DFT results

La4CoO8 in C2/c
functional: r2SCAN+U
2p orbital population per O atom (occupied states): 4.8
O 2p-band center vs. VBM (occupied states): -1.94 eV

TiNiCu in I4mm
functional: r²SCAN
3d orbital population per Ti atom (occupied states): 3.0
Ti 3d-band center vs. EF (occupied states): -2.38 eV
3d orbital population per Ni atom (occupied states): 8.8
Ni 3d-band center vs. EF (occupied states): -2.16 eV
3d orbital population per Cu atom (occupied states): 9.6
Cu 3d-band center vs. EF (occupied states): -3.63 eV

NaCaRhH6 in F-43m
functional: r²SCAN
CBM effective mass: 0.53 m0

Ca2Ir4ZnP3 in P-4m2
functional: r²SCAN
absorptive part of the interband relative permittivity at 0.5 eV: 19
absorptive part of the interband relative permittivity at 0.75 eV: 31
absorptive part of the interband relative permittivity at 1 eV: 35
absorptive part of the interband relative permittivity at 1.25 eV: 34
absorptive part of the interband relative permittivity at 1.5 eV: 27
absorptive part of the interband relative permittivity at 2 eV: 21